Formula, System, Functional, Remark, Areal density of contacts from the film's O to the electrode's Ta [per nm²], Shortest length of contacts from the film's O to the electrode's Ta [Å], Mean length of contacts from the film's O to the electrode's Ta [Å], Areal density of contacts from the film's Hf to the electrode's N [per nm²], Shortest length of contacts from the film's Hf to the electrode's N [Å], Mean length of contacts from the film's Hf to the electrode's N [Å]
Hf₀.₅Zr₀.₅O₂(001) thin-film capacitor (polar Pca2_1 phase) with TaN(001) electrodes at zero bias (short circuit), "8 cation planes thick, ordered alloy, rock-salt TaN strained to fit the film, abrupt single-domain model, polarization counted from cubic fluorite, at the interface that the polarization points away from", r2SCAN+rVV10, not checked against measurements; the electrode is strained by up to 6.9%; the film reconstructed here, 9.5, 2.02, 2.06, 3.8, 2.18, 2.53